Computed values

Q: What does PBEsol give for ordered Sn₀.₅Ge₀.₅O₂ (space group Cmmm, no. 65)?
A: The volume per atom is 10.8 Å3/atom.

Q: What does r²SCAN give for vanadium incorporated on the Mo sublattice in ordered W₀.₅Mo₀.₅S₀.₅Te₁.₅ (space group P3m1, no. 156) (1/4 substitution)?
A: The theoretical max. energy gap near EF is 0.301 eV and the theoretical energy of the lowest unoccupied state relative to the highest occupied state is 0.000 eV.

Task: estimate the MACE-MPA-0 (machine-learned potential) result for ordered Sn₀.₇₅Ge₀.₂₅O (space group P2₁, no. 4) (remark: doubtful: it includes the strain energy of another functional's geometry).
Answer: ΔEf -1.29 eV atom⁻¹

Task: estimate the r²SCAN+rVV10 result for the (010) surface of CoAs (space group Pnma) (5.2 Å film) (remark: doubtful).
Answer: WF 5.00 eV